Computed values

cubic Zn3HgS4 [P-43m], In on the Hg site, 1 in 4 | r2SCAN | substitution energy 0.20 eV
Ti6PdAu [Pm-3], Cu substituting for Pd, 1 in 4 | r²SCAN+SOC | substitution energy 1.17 eV
trigonal Al2InP3 [P3m1], neutral missing P atom (site 4 of 6), 48-atom cell | PBEsol (remark: doubtful: the moment doesn't fit the electron count, so bands are partly filled on this k-mesh) | calculated highest occupied to lowest unoccupied eigenvalue gap 0.000 eV
orthorhombic LuB2C [Pbam], N on the C site, 1 in 8 | r2SCAN | DOS within ~0.4 eV of EF 0.180 states/eV per atom
tetragonal Ti3WC4 [I4/mmm], vanadium on the W site, 1 in 4 | r2SCAN | DOS within ~0.4 eV of EF 0.293 states/eV per atom
monoclinic Li4Si2TeSe4S [Cm] | WC | cell volume per atom 23.4 Å^3/atom
NiTe [R3m], P substituting for Te, 1 in 15 | mBEEF (remark: doubtful: it includes the strain energy of another functional's geometry) | substitution energy 0.35 eV
monoclinic SnCaP2O8 [C2/m], Pb on the Sn site, 1 in 4 | PBEsol | calculated largest energy gap near the Fermi level 2.083 eV | calculated highest occupied to lowest unoccupied eigenvalue gap 2.083 eV
monoclinic AlGa3As2Sb2 [Cm] | SevenNet-l3i5 (machine-learned potential) | cell volume per atom 26.9 Å^3/atom
trigonal La3N2S [P-3m1], (11-20) surface plane, 7.6 Å film | HSE06 | E_vac − EF 2.64 eV
monoclinic Ni2Pt3Co [C2/m], (100) surface plane, 6.5 Å film | LDA | DOS within ~0.2 eV of EF 1.595 states/eV per atom | near-EF spin polarization -65.17 % | maximum atom-resolved spin moment 1.954 μB
rhombohedral Al3Pd4Ti [R-3m] | HSE06 | DOS within ~0.4 eV of EF 0.356 states/eV per atom